Computed values

formula & space group & functional & refractive index at long wavelengths & electronic permittivity & refractive index at 589 nm & birefringence at long wavelengths & birefringence at 589 nm & onset of direct absorption at 1 per μm [eV] \\
\hline
CrUSe$_{4}$ & P2/m, no. 10 & r2SCAN+rVV10 shifted to the HSE06 gap & 2.98 & 8.90 & 3.63 & 0.535 & 1.013 & 1.81 \\